{"formula": "Si(111) bearing one H per top Si atom, following adsorption of 3.5 HCl per nm²", "case": "removal of one surface atom as SiCl4(g), surface unit cell of 1.15 nm²", "xc": "rev-vdW-DF2//r²SCAN+rVV10", "remark": "not checked against measurements; a rebuilt layer, which a real surface needn't reach; an upper bound", "removal energy at the easiest site found, with any ligands taken from the surface [eV]": 2.79}
{"formula": "Si₀.₅Ge₀.₅(100)-(2×1), with one Cl on each dimer atom", "case": "removal of one surface atom as GeCl(g), surface unit cell of 1.23 nm²", "xc": "HSE06//r²SCAN+rVV10", "remark": "not checked against measurements; an upper bound; one random arrangement of the alloy", "removal energy at the easiest site found, with any ligands taken from the surface [eV]": 4.82}
{"formula": "initially bare Cu(111), after adsorbing 6.1 F per nm²", "case": "removal of one surface atom as Cu(g), 0.66 nm² cell", "xc": "r²SCAN+rVV10", "remark": "not checked against measurements; an upper bound", "removal energy at the easiest site found, with any ligands taken from the surface [eV]": 4.62}
{"formula": "Al(100) slab, initially bare, with O surface coverage of 25.1 atoms per square nanometre", "case": "removal of one surface atom as Al(g), surface unit cell of 1.27 nm²", "xc": "rev-vdW-DF2//r²SCAN+rVV10", "remark": "not checked against measurements; a rebuilt layer, which a real surface needn't reach; an upper bound", "removal energy at the easiest site found, with any ligands taken from the surface [eV]": 4.31}
{"formula": "initially bare TiN(100), after adsorbing 2.8 H per nm²", "case": "removal of one surface atom as TiH(g), 0.71 nm² cell", "xc": "RPBE//r²SCAN+rVV10", "remark": "not checked against measurements; an upper bound", "removal energy at the easiest site found, with any ligands taken from the surface [eV]": 7.17}
{"formula": "HCl-adsorbed a-HfO₂ (10.0 HCl/nm², initially bare surface)", "case": "removal of one surface atom as H2O(g), surface unit cell of 1.20 nm²", "xc": "r²SCAN+rVV10", "remark": "not checked against measurements; a rebuilt layer, which a real surface needn't reach; an upper bound; one patch of a glass that a learned potential made", "removal energy at the easiest site found, with any ligands taken from the surface [eV]": 1.02}